Au2C3S3 in C2/m by r²SCAN -> shear modulus μ 14 GPa, Young modulus 37 GPa
divanadium carbide(0001) surface in P-3m1 by r²SCAN -> specific surface energy 2.96 J/m^2
In4As3P in P-43m by HSE06 -> computed minimum vertical gap between the valence and conduction bands 0.65 eV, computed band gap including spin-orbit coupling 0.55 eV
In2Na2SiS6 in Cc by r²SCAN -> magnetic moment per atom 0.00 Bohr magnetons per atom
Cd2MgTe3(010) surface in Cc by the study of adsorption in HSE06+D4 (starting from r2SCAN+rVV10's structures) -> CO adsorption energy (HSE06+D4) -0.52 eV
SnGe2O6 in C2/c, C interstitial defect by r2SCAN, against HSE06's band edges -> defect donor level below the conduction band edge 1.35 eV, energy separation between the deepest defect level and the nearest band edge 1.81 eV
ScSbS3 in P21/m by r2SCAN+D4 -> magnetic moment per atom 0.00 Bohr magnetons per atom
Sn9Be7As16 in I-4 by r2SCANh -> computed Eg 0.00 eV